First-principles data

Compound & Symmetry & Method & Shear modulus [GPa] & Elastic modulus [GPa] \\
\hline
InGeAsSe & R3m & r²SCAN+rVV10 & 19 & 48 \\